Simulation summary

- CoSi₂ in Fm-3m, Cu diffusing by the vacancy mechanism, Co sublattice, paired with V_Co, rich limits at the elemental references or the onset of spontaneous vacancy formation, other compounds not considered: RPBE on r²SCAN geometries (remark: the same calculation in r2SCAN missed its lab check; an upper bound; diffusion in real samples may be far faster) activation energy for diffusion including vacancy formation in the cobalt-rich limit 4.50 eV, activation energy for diffusion including vacancy formation in the silicon-rich limit 3.26 eV